According to r2SCAN, Cd3ZnS4 [P-43m] has a frequency of the most intense IR-active phonon of 237 cm^-1, an intensity of the strongest IR band of 2146 km/mol, an infrared intensity sum of 2250 km/mol and a wavenumber of the highest-lying longitudinal polar phonon of 307 cm^-1. At the r2SCAN+rVV10 and r2SCAN level, Sn2O(C4O4)·H2O [C2/m, no. 12] shows a frequency of the most intense IR-active phonon of 1501 cm^-1, an intensity of the strongest IR band of 4862 km/mol, an infrared intensity sum of 18690 km/mol and a wavenumber of the highest-lying longitudinal polar phonon of 3188 cm^-1.